DFT results

PET-OMat-S (machine-learned potential) predicts that Ti4NiPt in P4/mmm (1/1 SL) has a bulk modulus B0 of 144 GPa.

GGA-PBEsol predicts that LaYAl2O6 in P4/mmm (1/1 SL) has an extinction coefficient at 193 nm of 1.049, a direction-averaged n(0) of 2.184 and a signed birefringence (nε − nω) of -0.002.